V_Sn^{×} (next to 3 S and 3 Se) in S6Se2Sn3Ti (space group No. 164) (36-atom cell, from the pure elements) was studied in PET-OMat-S+D3(BJ) (machine-learned potential), where its formation energy equals 2.06 eV.
Within MACE-MPA-0 (machine-learned potential), O_i^{×} in Cd3S2Te6Zn5 (space group No. 8) (32-atom cell, from the pure elements) is found to have a formation energy of -0.83 eV.
V_Cl^{×} in ClCs2I5Nb (space group No. 107) (36-atom cell, from the pure elements) was studied in HSE (remark: doubtful: it includes the strain energy of another functional's geometry), where its formation energy equals 2.47 eV.
Hf_Ni^{×} (3-fold site) in HfNi2Si3Ti2 (space group No. 6) (32-atom cell, from the pure elements) was studied in r²SCAN+rVV10, where its formation energy equals 1.01 eV.